Calculated properties

| Compound | Symmetry | Case | Method | Remark | Result | observed |
|---|---|---|---|---|---|---|
| α-W | - | - | DFT-PBEsol | - | density of states within about 0.4 eV of the Fermi level 0.481 states/eV per atom; shear modulus (Hill average) 157.2 GPa; Young's modulus (Hill average) 406.3 GPa; elastic constant C11 548.4 GPa; elastic constant C12 214.9 GPa; elastic constant C44 151.1 GPa | shear modulus 161 GPa (polycrystal, 293 K), Young's modulus 410 GPa (wire), C11 501 GPa (cubic, single crystal, 293 K), C12 198 GPa (bcc), C44 160 GPa (bcc) |
| Al | Fm-3m | - | DFT-PBEsol | - | density of states within about 0.4 eV of the Fermi level 0.399 states/eV per atom; shear modulus (Hill average) 35.68 GPa; Young's modulus (Hill average) 93.51 GPa; elastic constant C11 126.5 GPa; elastic constant C12 60.00 GPa; elastic constant C44 37.42 GPa | shear modulus 25 GPa (fcc, 298 K), Young's modulus 70 GPa (fcc), C11 107 GPa (single crystal, 300 K), C12 62.6 GPa (single crystal, 293 K, ultrasonic), C44 28.2 GPa (fcc, 298 K) |
| rock-salt ZrC | Fm-3m | - | PBE+SOC | - | density of states within about 0.4 eV of the Fermi level 0.161 states/eV per atom | - |
| Zr2CN | P4/mmm | 1 + 1 superlattice | DFT (LDA) | - | density of states within about 0.4 eV of the Fermi level 0.255 states/eV per atom | - |
| AuSb2 | Pa-3 | - | DFT-r2SCAN | - | density of states within about 0.4 eV of the Fermi level 0.394 states/eV per atom | - |
| rock salt CdO | - | - | DFT (LDA) | - | density of states within about 0.4 eV of the Fermi level 0.269 states/eV per atom; shear modulus (Hill average) 51.19 GPa; Young's modulus (Hill average) 139.0 GPa; elastic constant C11 240.2 GPa; elastic constant C12 124.4 GPa; elastic constant C44 47.17 GPa | - |
| SrCa3 | Pm-3m | - | DFT-PBEsol | - | density of states within about 0.4 eV of the Fermi level 1.236 states/eV per atom; shear modulus (Hill average) 7.42 GPa; Young's modulus (Hill average) 19.28 GPa; highest zone-centre vibration of the computed cell 154.3 cm⁻¹; energy of mixing from Ca and Sr in the Fm-3m structure 12.90 meV/atom; Poisson's ratio (Hill average) 0.299 | - |
| CsCl-type RhMg | - | - | DFT-PBEsol | - | density of states within about 0.4 eV of the Fermi level 0.825 states/eV per atom; shear modulus (Hill average) 63.66 GPa; Young's modulus (Hill average) 163.9 GPa; elastic constant C11 186.5 GPa; elastic constant C12 99.69 GPa; elastic constant C44 82.30 GPa | - |
| half-Heusler PdMgSb | - | - | DFT (LDA) | - | density of states within about 0.4 eV of the Fermi level 0.384 states/eV per atom | - |
| PdAs2 | Pa-3 | - | rSCAN | - | density of states within about 0.4 eV of the Fermi level 0.214 states/eV per atom | - |
| fcc In | - | - | DFT-r2SCAN | - | density of states within about 0.4 eV of the Fermi level 0.441 states/eV per atom | - |
| PtSc | R-3m | - | AM05 | - | density of states within about 0.4 eV of the Fermi level 0.639 states/eV per atom | - |
| rock salt NbC | - | - | DFT-r2SCAN | - | density of states within about 0.4 eV of the Fermi level 0.351 states/eV per atom; Drude plasma energy (mean over directions) 7.670 eV; resistivity times mean free path, ρλ (mean over directions) 7.133 10⁻¹⁶ Ω m² | - |
| WMo3 | Fm-3m | - | DFT-PBEsol | - | density of states within about 0.4 eV of the Fermi level 0.601 states/eV per atom; shear modulus (Hill average) 134.8 GPa; Young's modulus (Hill average) 350.7 GPa; highest zone-centre vibration of the computed cell 228.8 cm⁻¹; energy of mixing from Mo and W in the Im-3m structure -4.823 meV/atom; Poisson's ratio (Hill average) 0.300 | - |
| NaCl-type YAs | - | - | DFT-PBE | doubtful | density of states within about 0.4 eV of the Fermi level 0.103 states/eV per atom | - |
| IrCu | P4/mmm | - | DFT-PBE | - | density of states within about 0.4 eV of the Fermi level 1.398 states/eV per atom; energy of mixing from Ir and Cu in the Fm-3m structure 271.8 meV/atom | - |